{"formula": "cubic AlCuPtRh", "sg": "F4̄3m", "xc": "PBEsol+DMFT", "largest long-lived d-shell local moment in the paramagnetic state [μ_B]": 0.046, "maximum instantaneous local moment of a d shell [μ_B]": 1.121}